Relaxed structures from a DFT study of an N vacancy near the interface of Si3N4 on GaN(1-100)

They can include metastable forms and reference structures, such as a clean host or a free molecule. Learned potentials proposed many of the starting structures, and made any amorphous part.

A periodic cell (Ga80H18N149Si50, charge -2, net moment 1 μB), relaxed in HSE06:
297
Lattice="12.7344 0 0 0 10.3688 0 -0.7444 -0.0573 24.4299" pbc="T T T"
Ga 4.686 2.394 0.448
Ga 7.792 2.576 0.449
Ga 10.945 2.432 0.546
N 4.562 4.445 0.499
N 1.423 9.588 0.603
Ga 1.463 2.513 0.661
N 1.285 4.56 0.684
N 7.708 4.593 0.67
N 10.847 9.68 0.688
N 10.831 4.448 0.751
N 4.74 9.666 0.838
Ga 1.284 7.669 0.925
Ga 4.557 7.725 0.933
Ga 10.837 7.712 0.942
Ga 7.714 7.693 0.97
N 7.779 9.629 0.972
N 6.269 1.946 1.533
N 9.342 1.937 1.539
Ga 12.545 10.32 1.532
N 3.089 1.899 1.563
N 12.545 1.906 1.558
Ga 2.958 5.105 1.581
Ga 3.036 10.31 1.645
Ga 9.356 -0.002 1.744
Ga 6.111 5.101 1.665
Ga 12.454 5.127 1.716
N 2.918 7.057 1.738
Ga 6.224 0.013 1.799
Ga 9.274 5.118 1.757
N 6.105 7.035 1.827
N 9.285 7.06 1.878
N 12.419 7.09 1.85
Ga 3.036 2.53 3.426
Ga 6.19 2.526 3.421
N 2.973 4.474 3.4
N 6.192 4.453 3.432
N 12.527 9.703 3.42
Ga 9.338 2.55 3.461
Ga 12.536 2.531 3.454
N 12.507 4.481 3.529
N 2.965 9.628 3.454
N 9.314 4.488 3.563
Ga 2.962 7.655 3.587
Ga 6.114 7.668 3.643
Ga 12.492 7.742 3.632
N 6.186 9.638 3.572
N 9.363 9.7 3.551
Ga 9.309 7.733 3.657
N 4.605 1.8 4.274
N 1.41 1.91 4.366
N 7.764 1.912 4.403
N 10.941 1.919 4.395
Ga 1.424 5.106 4.435
Ga 1.39 10.325 4.382
Ga 4.556 10.274 4.411
Ga 10.966 10.339 4.428
Ga 7.69 5.128 4.491
Ga 10.921 5.133 4.478
N 4.524 6.998 4.525
N 1.355 7.071 4.485
N 7.723 7.086 4.539
N 10.908 7.093 4.535
Ga 7.756 10.335 4.468
Ga 4.611 4.903 4.569
Ga 4.502 2.732 6.08
Ga 1.424 2.583 6.243
N 1.37 9.691 6.224
Ga 7.702 2.597 6.266
Ga 10.931 2.566 6.263
N 1.467 4.529 6.295
N 7.658 4.535 6.328
N 10.919 4.514 6.315
Ga 1.377 7.722 6.311
Ga 4.544 7.727 6.329
Ga 10.911 7.737 6.35
Ga 7.721 7.766 6.349
N 4.535 9.691 6.251
N 7.744 9.73 6.287
N 10.949 9.702 6.269
Ga 6.111 0.028 7.14
Ga 9.344 -0.01 7.165
N -0.195 1.932 7.183
N 2.979 1.924 7.183
N 9.328 1.943 7.188
N 6.085 1.997 7.162
Ga -0.163 5.135 7.193
Ga 9.273 5.148 7.221
Ga 5.895 5.238 7.234
N 2.94 7.138 7.247
N 12.511 7.094 7.226
Ga -0.185 10.345 7.178
Ga 2.957 10.35 7.164
Ga 3.238 5.14 7.301
N 9.311 7.107 7.25
N 6.157 7.21 7.277
Ga -0.188 2.548 9.04
Ga 2.985 2.599 9.016
Ga 6.137 2.63 9.024
Ga 9.335 2.575 9.037
N -0.212 4.498 9.046
Ga -0.239 7.737 9.04
N -0.184 9.695 9.025
N 2.961 9.725 9.02
N 9.339 9.7 8.984
N 6.142 9.778 8.975
N 9.294 4.521 9.075
N 6.158 4.556 9.117
Ga 9.281 7.743 9.073
Ga 2.953 7.768 9.05
Ga 6.134 7.815 9.084
N 2.961 4.528 9.18
Ga 7.747 0.013 9.861
Ga 4.56 0.061 9.871
Ga 10.91 5.112 9.94
N 10.89 7.067 9.946
Ga 10.932 10.307 9.896
N 1.413 1.918 9.999
N 10.942 1.894 9.967
N 4.551 2.009 10.016
N 7.75 1.971 9.983
Ga 1.363 5.147 9.988
Ga 4.582 5.185 10.036
Ga 7.708 5.177 10.042
N 1.343 7.111 9.966
N 4.539 7.149 10.001
Ga 1.399 10.338 9.982
N 7.698 7.134 10.055
N 7.753 9.709 11.637
N 10.942 9.608 11.687
N 4.612 9.798 11.652
Ga 1.454 2.545 11.829
Ga 10.969 2.478 11.815
Ga 7.785 2.62 11.835
N 10.897 4.42 11.76
N 1.386 4.488 11.826
Ga 10.832 7.663 11.76
Ga 1.293 7.753 11.757
Ga 4.484 7.841 11.784
Ga 4.565 2.693 11.86
N 4.611 4.639 11.923
N 7.661 4.571 11.926
Ga 7.652 7.783 11.895
N 1.432 9.709 11.863
Ga 6.222 0.068 12.542
N 6.172 1.987 12.647
Ga 9.353 10.168 12.608
Ga -0.248 4.98 12.722
N -0.309 6.986 12.652
N 2.85 7.12 12.718
Ga -0.234 10.265 12.734
Ga 3.134 -0.017 12.766
N 9.376 1.757 12.787
N -0.102 1.868 12.756
Ga 9.331 4.975 12.789
Ga 2.938 5.181 12.773
N 9.272 6.961 12.778
N 6.001 7.393 12.949
N 3.03 1.947 12.989
Ga 6.121 5.313 13.044
H 6.17 2.173 13.649
H 11.979 9.88 14.131
Si 2.672 8 14.234
N 3.843 9.185 14.154
N 8.97 9.22 14.203
Si -0.303 7.444 14.313
Si 5.457 8.566 14.35
N 9.303 3.897 14.379
N -0.321 4.054 14.365
N 3.156 4.366 14.435
Si 9.279 7.562 14.445
N 6.373 9.984 14.374
Si 9.58 2.207 14.5
Si -0.111 2.395 14.456
Si 2.905 2.68 14.647
N 1.059 8.461 14.636
N 6.016 5.01 15.004
N 10.877 7.533 14.986
N 11.162 1.783 15.12
Si 7.88 10.055 15.179
N 1.395 2.157 15.4
N 0.277 6.302 15.436
H 11.165 0.853 15.518
Si 4.47 4.436 15.531
N 8.42 6.333 15.497
N 8.584 1.244 15.625
N 2.879 7.159 15.695
N 4.264 2.668 15.81
N 5.578 7.593 15.76
Si 9.176 4.695 15.858
Si -0.368 4.835 15.857
Si 6.755 6.315 16.031
H 10.932 7.277 15.962
Si 1.277 7.454 16.099
H 7.323 3.536 16.485
N 10.77 4.866 16.522
N 7.704 9.055 16.54
Si 4.198 7.129 16.694
H 6.733 8.783 16.662
N 2.219 0.117 16.908
N 8.256 3.569 16.891
N 4.262 5.387 16.993
Si 1.611 1.763 17.137
H 1.57 4.87 17.122
N 0.632 4.506 17.241
Si 8.655 1.89 17.289
Si 4.412 2.252 17.47
N 0.797 8.026 17.578
H 9.907 9.789 17.597
N 6.609 6.266 17.896
Si 8.528 9.476 17.948
Si 1.036 9.725 17.867
N 12.043 9.948 17.947
N 4.775 0.611 18.024
N 2.838 2.527 18.141
Si 10.861 5.345 18.13
N 3.841 8.109 18.082
Si 3.425 9.852 18.105
N 5.618 3.298 18.229
N 7.735 0.677 18.295
N 0.233 1.998 18.275
N 10.1 2.114 18.278
Si 5.371 5.099 18.251
N 10.906 7.038 18.315
Si 12.083 8.214 18.473
Si 11.498 1.046 18.713
Si 0.366 3.699 18.728
H 2.341 6.192 18.849
Si 6.205 0.284 19.014
N 9.335 5.136 18.982
N 8.461 8.08 18.956
N 11.571 4.221 19.24
N 2.09 9.851 19.245
Si 6.858 7.514 19.268
Si 9.961 3.517 19.412
Si 9.535 6.844 19.396
Si 3.42 7.002 19.409
N 6.042 9.013 19.389
N 4.765 5.859 19.708
Si 5.797 2.773 19.896
Si 2.753 2.892 19.863
N 1.565 4.176 19.912
H 7.515 4.349 19.884
N -0.144 8.365 20.078
H 5.367 8.945 20.145
N 11.041 0.446 20.359
N 6.012 1.176 20.495
N 4.314 3.27 20.486
Si 1.485 8.927 20.525
N 6.965 3.834 20.572
N 2.815 7.823 20.809
N 9.448 2.821 20.924
N 2.124 1.822 21.015
H 12.054 3.371 20.966
N 9.973 6.889 21.012
N 6.884 7.233 20.993
Si 4.771 4.799 21.107
H 10.665 6.168 21.228
Si 11.87 9.498 21.169
H 6.932 6.271 21.285
H 2.816 1.221 21.442
N -0.641 2.524 21.518
Si 1.739 4.978 21.471
Si 10.616 1.699 21.553
N 0.689 9.773 21.806
Si 8.022 3.227 21.872
N 3.342 5.195 21.875
Si 0.941 2.318 22.146
Si 5.883 1.003 22.29
N 1.16 6.386 22.361
Si 9.777 7.82 22.396
Si 6.942 8.262 22.444
H 11.552 3.908 22.471
Si 2.617 7.444 22.505
N 10.975 9.049 22.529
N 8.516 9.028 22.642
N 1.186 3.917 22.652
N 5.583 4.856 22.663
N 5.744 9.581 22.656
N 8.453 4.6 22.837
N 11.441 4.852 22.849
N 7.115 2.097 22.889
N 2.682 9.175 23.092
N 10.136 1.312 23.186
N 4.418 1.239 23.272
Si 0.317 5.197 23.438
Si 4.074 5.282 23.426
Si 9.837 10.013 23.391
Si 1.208 10.071 23.385
N 0.994 1.378 23.548
Si 7.001 5.325 23.513
Si 4.184 9.907 23.524
Si 9.947 5.148 23.588
N 6.899 7.022 23.639
N 9.886 6.812 23.736
N 3.75 6.917 23.666
H -0.01 6.776 24.101
H 6.979 9.836 24.422

A periodic cell (Ga160H36N299Si100, charge +1), relaxed in HSE06:
595
Lattice="12.7344 10.3688 0 -12.7344 10.3688 0 -0.7444 -0.0573 24.4299" pbc="T T T"
H 7.704 9.902 -0.002
Ga -8.051 12.786 0.448
Ga -4.948 12.961 0.448
Ga 7.784 12.963 0.45
Ga -1.798 2.438 0.523
N 4.558 4.467 0.533
Ga -1.794 12.807 0.523
Ga 4.684 12.79 0.452
N 4.558 14.838 0.53
N -11.308 9.609 0.619
N 1.429 9.608 0.621
Ga 1.464 2.526 0.655
N -5.044 4.609 0.701
N 1.295 4.575 0.701
N -1.889 9.691 0.691
N 10.843 9.691 0.692
Ga 1.466 12.897 0.658
N 1.294 14.946 0.699
N -5.047 14.976 0.707
N -1.907 4.457 0.753
N -1.908 14.826 0.754
Ga -8.182 7.749 0.929
Ga -1.899 7.726 0.927
Ga 1.278 7.688 0.909
Ga 4.552 7.752 0.93
N -8.002 9.691 0.856
N 4.733 9.689 0.858
Ga -1.899 18.095 0.928
Ga 1.278 18.054 0.908
Ga -5.021 7.711 0.961
Ga 7.713 7.711 0.964
N 7.766 9.649 0.984
N -4.966 9.651 0.98
Ga -0.193 10.337 1.516
Ga 12.539 10.335 1.515
N -3.397 12.319 1.543
N 9.337 12.319 1.543
N -0.193 1.921 1.554
Ga 2.954 5.138 1.565
Ga -9.706 10.337 1.632
Ga 3.031 10.34 1.637
N -9.64 12.3 1.601
N -0.192 12.29 1.556
N 3.094 12.299 1.602
N -6.483 12.361 1.582
N 6.253 12.359 1.582
Ga 2.953 15.506 1.576
Ga -3.457 5.138 1.737
Ga -0.295 5.145 1.689
Ga 6.099 5.128 1.682
Ga -3.379 10.379 1.732
Ga 9.353 10.381 1.733
Ga -3.455 15.507 1.738
Ga -0.292 15.514 1.691
Ga 6.103 15.498 1.684
N -6.632 7.066 1.839
N -0.318 7.102 1.848
N 2.915 7.083 1.76
N 6.098 7.06 1.845
Ga -6.514 10.421 1.788
Ga 6.219 10.423 1.794
N -0.321 17.472 1.848
N 2.913 17.457 1.755
N -3.451 7.077 1.878
N -3.453 17.444 1.879
Ga -0.219 2.54 3.429
Ga 3.011 2.554 3.438
N -0.206 9.721 3.423
Ga -6.545 12.936 3.449
Ga -3.391 12.925 3.439
Ga -0.212 12.911 3.432
Ga 3.022 12.932 3.445
Ga 9.337 12.926 3.441
N 2.97 14.886 3.442
N -0.21 20.09 3.422
N -3.429 4.498 3.548
N -0.242 4.493 3.513
N 2.969 4.511 3.453
N -9.758 9.707 3.474
N 2.98 9.695 3.477
Ga 6.181 12.944 3.454
N -6.615 14.877 3.53
N -0.244 14.864 3.514
N 6.128 14.883 3.511
Ga 2.932 7.736 3.569
Ga -6.605 7.753 3.619
Ga -3.422 7.753 3.645
Ga -0.26 7.763 3.616
Ga 6.133 7.752 3.62
Ga 9.315 7.755 3.645
N -6.569 9.723 3.587
N -3.378 9.718 3.552
N 6.164 9.71 3.591
N 9.354 9.716 3.553
N -3.433 14.866 3.551
Ga -0.257 18.13 3.617
Ga 2.937 18.105 3.568
N -1.799 1.929 4.391
N 1.397 1.934 4.367
Ga 1.362 5.146 4.398
Ga 4.525 5.156 4.407
Ga -11.362 10.347 4.378
Ga -8.184 10.344 4.438
Ga -1.77 10.349 4.422
Ga 1.377 10.35 4.38
Ga 10.961 10.349 4.422
Ga 4.552 10.356 4.441
N -8.145 12.32 4.414
N -4.973 12.306 4.412
N -1.798 12.298 4.392
N 1.4 12.302 4.369
N 4.591 12.303 4.412
N 7.76 12.303 4.412
Ga 1.371 15.512 4.403
Ga 4.535 15.528 4.43
Ga -1.826 5.144 4.458
Ga -5.018 5.158 4.461
N -8.211 7.115 4.496
N -5.022 7.111 4.529
N -1.831 7.1 4.533
N 1.352 7.099 4.482
N 4.523 7.089 4.511
N 7.712 7.105 4.53
Ga -4.969 10.354 4.468
Ga 7.762 10.357 4.47
Ga -5.014 15.53 4.458
Ga -1.823 15.513 4.459
N -1.833 17.468 4.534
N 1.352 17.473 4.482
Ga 1.379 2.556 6.227
N 1.401 4.511 6.25
N -11.358 9.71 6.228
N 1.379 9.7 6.229
Ga 1.387 12.932 6.234
Ga -1.801 2.555 6.255
N -5.009 4.519 6.292
N -1.814 4.506 6.295
Ga -1.826 7.741 6.343
Ga 1.361 7.744 6.299
Ga -8.193 7.753 6.319
Ga -5.011 7.752 6.343
Ga 4.541 7.767 6.321
Ga 7.728 7.755 6.338
N -8.19 9.72 6.269
N -4.982 9.713 6.285
N -1.78 9.701 6.263
N 4.546 9.71 6.27
N 7.751 9.704 6.286
N 10.951 9.701 6.263
Ga -8.164 12.907 6.256
Ga -4.977 12.931 6.263
Ga -1.797 12.922 6.256
Ga 4.573 12.946 6.261
Ga 7.75 12.94 6.268
N -5.028 14.883 6.29
N -1.828 14.874 6.295
N 1.38 14.884 6.254
N 4.553 14.897 6.272
Ga -1.826 18.11 6.344
Ga 1.363 18.113 6.303
N -0.194 1.922 7.185
Ga -3.419 5.144 7.226
Ga -0.216 5.138 7.199
Ga 2.953 5.159 7.209
N -6.607 7.121 7.245
N -3.425 7.098 7.246
N -0.219 7.091 7.219
N 2.961 7.096 7.218
N 6.119 7.106 7.243
Ga -12.931 10.333 7.189
Ga -9.785 10.343 7.177
Ga -3.377 10.338 7.175
Ga -0.192 10.334 7.189
Ga 9.355 10.341 7.174
Ga -6.585 10.351 7.165
Ga 2.95 10.354 7.178
Ga 6.15 10.363 7.166
N -9.755 12.325 7.18
N -6.585 12.335 7.205
N -3.391 12.296 7.194
N -0.197 12.289 7.186
N 2.974 12.306 7.184
N 6.157 12.314 7.208
N 9.347 12.294 7.193
Ga -3.413 15.514 7.232
Ga -0.214 15.506 7.196
Ga 2.964 15.527 7.205
Ga 6.139 15.533 7.223
N -3.431 17.464 7.247
N -0.225 17.463 7.22
N 2.95 17.484 7.223
Ga -6.55 15.548 7.259
Ga -0.192 2.534 9.05
Ga -3.388 2.554 9.05
N -0.203 4.486 9.029
N 2.999 4.531 9.035
Ga -0.241 7.727 9.046
Ga -9.782 7.757 9.048
N -9.774 9.72 9.007
N -6.582 9.734 8.974
N -3.387 9.682 8.983
N -0.18 9.682 9.024
N 2.962 9.708 9.006
N 6.152 9.723 8.973
N 9.345 9.681 8.983
Ga -9.75 12.948 9.043
Ga -0.189 12.904 9.05
Ga 2.983 12.956 9.034
N -0.21 14.856 9.031
Ga -0.242 18.094 9.046
N -0.181 20.052 9.024
N -3.437 4.502 9.063
Ga -3.446 7.726 9.079
Ga -6.601 7.771 9.078
Ga 2.955 7.757 9.053
Ga 6.131 7.775 9.089
Ga -3.385 12.92 9.052
Ga -6.571 12.955 9.079
Ga 6.164 12.965 9.067
N -6.597 14.902 9.059
N -3.443 14.87 9.064
N 2.984 14.905 9.05
N 6.146 14.908 9.06
Ga -3.446 18.098 9.081
N -1.839 7.048 9.939
N 1.356 7.091 9.944
Ga -4.974 10.349 9.875
Ga -1.796 10.289 9.912
Ga 10.936 10.29 9.911
Ga -8.167 10.399 9.875
Ga 4.567 10.404 9.871
Ga 7.758 10.353 9.873
N -1.843 17.417 9.94
N 1.352 17.465 9.947
N -1.784 1.877 9.968
N 1.421 1.911 9.989
Ga -1.822 5.094 9.951
Ga 1.376 5.135 9.962
Ga -5.024 5.157 10.045
Ga 4.576 5.182 10.027
N -8.2 7.133 9.983
N -5.039 7.11 10.037
N 4.535 7.128 9.985
N 7.693 7.105 10.037
Ga -11.339 10.321 9.995
Ga 1.399 10.323 9.993
N -1.785 12.245 9.969
N -4.973 12.316 9.994
N 1.42 12.277 9.991
N 7.762 12.315 9.994
N -8.179 12.362 10.009
N 4.555 12.361 10.006
Ga -1.82 15.463 9.953
Ga 1.379 15.503 9.964
Ga 4.577 15.547 10.016
Ga -5.014 15.527 10.055
N -4.974 9.685 11.638
N 7.759 9.684 11.637
N -8.119 9.78 11.643
N 4.616 9.78 11.64
N -1.785 9.585 11.689
N 10.948 9.586 11.689
Ga -1.759 2.457 11.829
Ga 1.461 2.521 11.84
N -1.829 4.399 11.752
N 1.413 4.467 11.778
Ga -1.899 7.642 11.765
Ga 1.298 7.735 11.756
Ga -8.248 7.822 11.788
Ga 4.486 7.827 11.793
Ga -1.757 12.826 11.83
Ga 1.461 12.893 11.838
N -1.833 14.768 11.753
N 1.406 14.837 11.784
Ga -1.9 18.012 11.766
Ga 1.297 18.103 11.756
N -5.074 4.548 11.905
N 4.611 4.616 11.881
Ga -5.08 7.762 11.899
Ga 7.655 7.764 11.903
N -11.3 9.693 11.853
N 1.435 9.691 11.852
Ga -8.168 13.038 11.883
Ga -4.933 12.961 11.865
Ga 4.567 13.041 11.874
Ga 7.8 12.965 11.861
N -5.077 14.914 11.905
N 4.611 14.988 11.88
Ga -6.507 10.412 12.547
Ga 6.227 10.415 12.546
N -0.297 6.959 12.632
Ga -3.372 10.144 12.623
Ga 9.361 10.146 12.621
N -6.559 12.334 12.648
N 6.175 12.336 12.646
N -0.3 17.329 12.634
Ga -0.233 4.96 12.709
N 2.857 7.099 12.703
Ga -0.226 10.246 12.75
Ga -0.234 15.329 12.711
N 2.856 17.468 12.704
N -0.094 1.852 12.751
Ga -3.4 4.958 12.789
Ga 2.945 5.166 12.767
N -3.462 6.941 12.764
Ga -12.962 10.245 12.75
Ga -9.596 10.331 12.769
Ga 3.139 10.335 12.767
N -3.351 12.105 12.788
N 9.384 12.105 12.787
N -0.094 12.22 12.752
Ga -3.4 15.326 12.792
Ga 2.945 15.534 12.764
N -3.464 17.308 12.765
N -6.731 7.371 12.934
N 6.004 7.369 12.934
Ga -6.613 5.301 13.045
Ga 6.121 5.303 13.049
N -9.7 12.296 12.981
N 3.035 12.297 12.98
H -6.566 12.508 13.653
H 6.167 12.513 13.65
N -8.888 9.161 14.135
N 3.848 9.162 14.132
H -0.766 9.873 14.139
H -0.767 20.244 14.141
Si -10.06 7.978 14.23
Si 2.675 7.979 14.23
N -3.771 9.195 14.204
N 8.962 9.194 14.201
Si -0.294 7.418 14.3
Si -0.295 17.788 14.302
N -3.431 3.882 14.369
N -0.305 4.047 14.35
N 3.174 4.346 14.413
Si -3.456 7.539 14.444
Si -7.276 8.552 14.355
Si 5.459 8.554 14.356
N -6.36 9.968 14.37
N 6.375 9.969 14.37
N -3.435 14.25 14.37
N -0.311 14.414 14.352
N 3.174 14.716 14.413
Si -3.457 17.909 14.445
Si -3.15 2.192 14.509
Si -0.102 2.386 14.46
Si -3.151 12.56 14.511
Si -0.103 12.754 14.46
N 1.062 8.447 14.611
N 1.061 18.816 14.612
Si -9.824 13.034 14.655
Si 2.911 13.035 14.653
N -1.851 7.506 14.959
N -6.717 15.369 14.992
N 6.018 15.368 14.991
N -1.852 17.876 14.961
N -1.564 1.778 15.118
N -1.565 12.145 15.118
Si -4.854 10.039 15.186
Si 7.882 10.04 15.185
N 1.401 2.149 15.397
N 0.291 6.289 15.425
N 1.401 12.518 15.397
N 0.288 16.658 15.426
H -1.558 0.861 15.546
Si 4.476 4.426 15.53
N -4.313 6.319 15.487
H -1.56 11.228 15.547
Si 4.477 14.794 15.528
N -4.314 16.687 15.488
N -4.148 11.596 15.625
N 8.589 11.596 15.624
N 2.879 7.153 15.693
N 2.878 17.52 15.693
N -7.159 7.576 15.753
N 5.576 7.578 15.754
N -8.467 13.028 15.812
N 4.267 13.027 15.812
Si -3.555 4.682 15.855
Si -0.362 4.827 15.852
H -1.794 7.275 15.943
Si -3.557 15.05 15.856
Si -0.364 15.195 15.853
H -1.795 17.642 15.944
Si -5.975 6.307 16.034
Si 6.76 6.309 16.036
Si 1.276 7.451 16.097
Si 1.276 17.818 16.097
N -1.959 4.855 16.514
N -5.038 9.042 16.544
N 7.699 9.041 16.543
H -5.41 13.888 16.462
H 7.325 13.889 16.461
N -1.961 15.224 16.514
Si -8.537 7.119 16.695
Si 4.198 7.12 16.696
H -6.012 8.79 16.677
H 6.725 8.791 16.677
N -4.48 3.556 16.878
N -10.515 10.482 16.906
N 2.22 10.482 16.906
N -4.482 13.925 16.879
N 4.265 5.376 16.987
N 4.266 15.745 16.987
Si 1.612 1.758 17.143
H 1.573 4.87 17.125
Si 1.612 12.128 17.142
H 1.571 15.239 17.124
N 0.636 4.501 17.237
N 0.634 14.87 17.238
Si -4.085 12.248 17.294
Si 8.649 12.249 17.293
Si -8.32 12.615 17.477
Si 4.414 12.615 17.477
N 0.79 8.026 17.57
H -2.831 9.78 17.596
H 9.904 9.779 17.598
N 0.789 18.394 17.57
N -6.127 6.261 17.893
N 6.607 6.261 17.894
Si -11.703 9.724 17.864
Si 1.031 9.725 17.864
N -0.697 9.948 17.948
N -0.697 20.317 17.947
Si -4.209 9.468 17.951
Si 8.525 9.468 17.952
N -7.961 10.976 18.036
N 4.773 10.976 18.035
Si -1.873 5.339 18.125
N -8.894 8.103 18.08
N 3.841 8.103 18.081
Si -9.311 9.847 18.105
Si 3.423 9.848 18.105
N -9.896 12.896 18.142
N 2.838 12.895 18.143
Si -1.874 15.708 18.126
N -7.118 13.663 18.24
N 5.616 13.662 18.239
N 0.232 1.998 18.272
N -2.64 2.112 18.28
Si 5.372 5.094 18.252
N -1.83 7.033 18.311
N -5.004 11.037 18.298
N 7.73 11.037 18.297
N 0.232 12.366 18.273
N -2.641 12.481 18.28
Si 5.372 15.462 18.251
N -1.831 17.401 18.312
Si -0.657 8.214 18.471
Si -0.658 18.583 18.471
Si -1.239 1.048 18.71
Si 0.364 3.697 18.726
Si -1.239 11.417 18.711
Si 0.364 14.066 18.727
H 2.338 6.19 18.86
H 2.338 16.558 18.858
N -3.402 5.13 18.974
N -4.279 8.075 18.962
N 8.455 8.075 18.963
Si -6.531 10.649 19.025
Si 6.203 10.649 19.025
N -3.404 15.499 18.974
N -1.165 4.215 19.241
N -10.649 9.847 19.243
N 2.086 9.848 19.243
N -1.166 14.584 19.241
Si -5.882 7.511 19.273
Si 6.851 7.512 19.275
Si -2.778 3.516 19.409
Si -3.202 6.839 19.39
Si 3.42 7.002 19.411
N -6.698 9.009 19.4
N 6.036 9.01 19.402
Si -2.779 13.885 19.409
Si -3.203 17.207 19.39
Si 3.42 17.37 19.41
N 4.769 5.859 19.709
N 4.769 16.228 19.708
Si 2.751 2.891 19.862
N 1.562 4.173 19.919
H -5.232 4.354 19.897
Si -6.946 13.142 19.907
Si 5.789 13.143 19.907
Si 2.751 13.26 19.862
N 1.561 14.542 19.919
H -5.234 14.724 19.899
N -0.15 8.37 20.079
H -7.395 8.935 20.134
H 5.338 8.936 20.135
N -0.152 18.738 20.08
N -1.689 10.83 20.365
N 11.046 10.831 20.365
Si -11.256 8.924 20.52
Si 1.479 8.925 20.52
N -6.72 11.548 20.51
N 6.013 11.548 20.51
N -8.428 13.642 20.503
N 4.307 13.643 20.502
N -5.787 14.215 20.592
N 6.95 14.214 20.59
N -9.92 7.828 20.811
N 2.815 7.829 20.813
N -3.291 2.829 20.932
N -3.293 13.199 20.933
H -0.669 3.348 20.953
N -2.767 6.885 21.011
N -5.857 7.232 21.002
N 6.876 7.231 21.004
N -10.631 12.185 20.999
N 2.105 12.185 21.002
H -0.67 13.72 20.954
N -2.77 17.252 21.012
Si 4.78 4.803 21.111
Si 4.778 15.173 21.11
H -2.058 6.179 21.22
Si -0.865 9.509 21.168
H -2.062 16.546 21.221
Si -0.866 19.877 21.167
H -5.758 6.271 21.291
H 6.986 6.272 21.292
H -9.987 11.497 21.36
H 2.756 11.508 21.37
Si 1.747 4.979 21.466
Si 1.746 15.347 21.467
Si -2.121 1.709 21.557
N -0.646 2.539 21.563
Si -2.122 12.078 21.557
N -0.646 12.908 21.56
N -12.045 9.775 21.811
N 0.691 9.774 21.812
N 3.349 5.224 21.876
Si -4.718 13.603 21.879
Si 8.018 13.603 21.878
N 3.348 15.594 21.877
Si 0.949 2.319 22.151
Si 0.948 12.688 22.151
Si -6.85 11.38 22.298
Si 5.884 11.381 22.299
N 1.158 6.383 22.363
Si -2.96 7.826 22.386
Si -5.801 8.267 22.441
Si 6.932 8.268 22.443
N 1.157 16.752 22.364
Si -2.962 18.195 22.387
H -1.169 3.906 22.474
Si 2.618 7.442 22.5
N -1.765 9.059 22.528
H -1.173 14.277 22.473
Si 2.619 17.808 22.499
N -1.767 19.427 22.527
N 1.215 3.915 22.665
N -4.226 9.032 22.65
N 8.507 9.03 22.652
N -6.995 9.591 22.673
N 5.739 9.591 22.674
N 1.212 14.284 22.665
N -7.161 15.216 22.689
N 5.575 15.219 22.685
N -4.29 4.6 22.86
N -1.283 4.847 22.871
N -5.623 12.474 22.91
N 7.112 12.475 22.909
N -4.293 14.968 22.865
N -1.286 15.217 22.87
N -10.049 9.176 23.107
N 2.686 9.176 23.11
N -2.605 11.689 23.197
N 10.129 11.688 23.196
N -8.306 11.622 23.308
N 4.428 11.623 23.308
Si 0.33 5.192 23.428
Si 4.069 5.293 23.431
Si -2.906 10.019 23.383
Si 9.826 10.019 23.384
Si -11.52 10.075 23.383
Si 1.215 10.076 23.384
Si 0.328 15.56 23.429
Si 4.071 15.662 23.432
Si -5.744 5.333 23.522
Si -8.553 9.919 23.53
Si 4.181 9.921 23.531
Si -5.746 15.702 23.526
N 1.022 1.385 23.562
Si -2.786 5.157 23.58
N -5.845 7.03 23.646
N 6.884 7.029 23.649
N 1.018 11.754 23.563
Si -2.787 15.526 23.582
N -2.85 6.819 23.733
N -8.994 6.923 23.683
N 3.735 6.92 23.687
N -2.854 17.188 23.734
H 0.012 6.817 24.083
H 0.004 17.188 24.081
H -5.77 9.847 24.424
